DFT results

Pt(111) (bare) versus SiOCH, represented by methylated amorphous SiO<sub>2</sub> with 2.8 Si–CH<sub>3</sub> and 1.4 OH per nm², initial uptake of tricarbonyl(trimethylenemethane)ruthenium after the inhibitor bis(dimethylamino)dimethylsilane (100 Pa; a layer with a one-molecule gap in each cell wherever it stays, which leaves SiOCH with none), precursor at 10 Pa by transition-state theory on optB88-vdW//r2SCAN+rVV10 (no better than guessing on published processes) (remark: r2SCAN+rVV10 missed its lab check on sticking probabilities; first steps on ideal surfaces, not a film's selectivity; one patch of a glass that a learned potential made; the limits are for a further step that takes 1 s or no time; the slab may have a lower form; this approach missed its lab check on selectivity; uptake on Pt(111) may be too high; uptake on SiOCH may be too low) => lower limit of log_10[R<sub>uptake</sub>(Pt(111))/R<sub>uptake</sub>(SiOCH)] at 250 °C 7.5, lower limit of log_10[R<sub>uptake</sub>(Pt(111))/R<sub>uptake</sub>(SiOCH)] at 350 °C 7.0, upper limit of log10 of the uptake rate on Pt(111) over that on SiOCH at 250 °C 9.1, upper limit of log10 of the uptake rate on Pt(111) over that on SiOCH at 350 °C 10.5